Simulation summary

At the r²SCAN level, BaMg2PtCu (space group P4/nmm) shows a mass density of 6.58 g/cm³, an E_compound − E_competing phases of 73 meV/atom, an E_coh per atom of 3.45 eV per atom and a DOS at the Fermi level of 0.50 per eV per atom.
According to HSE06+D3, CaMgTe2 (space group I-42d) has a formation energy per atom of -1.26 eV per atom.
According to r²SCAN, a (10-11)-oriented Au4Ti3O8 surface (space group R-3m) (remark: may be polar) has a surface formation energy of 0.85 J m-2.
At the r²SCAN level, a (0001)-oriented CoIr surface (space group P-3m1) shows a surface formation energy of 1.74 J m-2.
At the r²SCAN level, CsRbY2Ti3O10 (space group P-1) shows a mass density of 4.94 g/cm³, an E_compound − E_competing phases of 22 meV/atom and an E_coh per atom of 6.34 eV per atom.
According to r²SCAN, NaCuHfSe3 (space group P21/m) has a shear modulus of 18 GPa and a Young's modulus of 47 GPa.
At the HSE06 level, Zr4AlC2 (space group Cmcm) shows a computed VBM–CBM gap of 0.00 eV.
According to r²SCAN, Li3SrSiO3N (space group P-1) has an E_coh per atom of 4.95 eV per atom.